{"compound": "AlSiO3", "space_group": "#162", "method": "DFT-HSE06", "volume [Å3/atom]": 11}
{"compound": "ScTaCo4Ga2", "space_group": "#187", "method": "DFT-r2SCAN", "magnetization M [μB/atom]": 0.5}
{"compound": "ZnCdHg4Se2Te4", "space_group": "C2", "method": "DFT-r2SCAN", "volume [Å3/atom]": 31}
{"compound": "Sc3FeN", "space_group": "#221", "method": "MS2", "volume [Å3/atom]": 17}